hybrid DFT (HSE06) predicts that Cm4Se7S (P1) has a computed band gap of 0.56 eV.
r²SCAN+U gives La5FeRe3O16 (P-1) a computed band gap of 0.47 eV.
hybrid DFT (HSE06) predicts that KBaMoF6 (P-31c, #163) has a computed band gap of 4.14 eV.
r²SCAN+U predicts that NaMoO(P2O7) (P212121, #19) has a computed band gap of 2.79 eV.
DFT (r2SCAN) predicts that SrPt3Si2 (P63/mmc, #194) has a computed band gap of 0.00 eV.
hybrid DFT (HSE06) gives Li4ZnN3H3 (Imm2) a computed band gap of 3.49 eV.
DFT (r2SCAN) gives Sc3Pt2In (P4/mmm, #123) a computed band gap of 0.00 eV.
r²SCAN+rVV10 gives NpI2Br (C2/m, #12) a computed band gap of 1.46 eV.
hybrid DFT (HSE06) predicts that KSn(SO4)F (P-1, #2) has a computed band gap of 4.93 eV.
hybrid DFT (HSE06) predicts that GdMnTeO6 (C2/c) has a computed band gap of 2.85 eV.
DFT (r2SCAN) gives YSc3Zn4 (P4/mmm) a computed band gap of 0.00 eV.
hybrid DFT (HSE06) gives Tl2CuAsCl6 (Fm-3m) a computed band gap of 1.51 eV.
r²SCAN+U predicts that La2NiIrO6 (P-1) has a computed band gap of 0.28 eV.
DFT (r2SCAN) predicts that Pt3AuB (R-3m) has a computed band gap of 0.00 eV.
hybrid DFT (HSE06) predicts that C8H15N5O8 (P-1, #2) has a computed band gap of 4.79 eV.
GW (G₀W₀@r²SCAN) gives CrF2 (P21/c, #14) a computed band gap of 4.15 eV.
hybrid DFT (HSE06) gives BaSrAsI (R3m, #160) a computed band gap of 1.97 eV.
hybrid DFT (HSE06) gives Na3As (P63/mmc, #194) a computed band gap of 0.74 eV.
hybrid DFT (HSE06) gives KTaOI4 (C2, #5) a computed band gap of 1.68 eV.
hybrid DFT (HSE06) gives KGaPaCl6 (P-31c) a computed band gap of 3.47 eV.
hybrid DFT (HSE06) predicts that Rb2B2S7 (C2/c, #15) has a computed band gap of 3.82 eV.
hybrid DFT (HSE06) gives Rb2BrF7 (C2/c, #15) a computed band gap of 5.06 eV.
DFT (r2SCAN) predicts that Sc4AgIn2Ga (R-3m, #166) has a computed band gap of 0.00 eV.
DFT (r2SCAN) gives Ti6GeN (R-3m, #166) a computed band gap of 0.00 eV.